Calculated properties

ZnIn2SnO6 (space group Ibca); r2SCAN; volume: 12.4 Å3/atom